First-principles data

r²SCAN+D3(BJ) predicts that WMo3S2Se6 [Cm, #8] has a shortest bond length from S to its first coordination sphere of 2.401 Å and a maximum distance from S to its first-shell neighbors of 2.411 Å.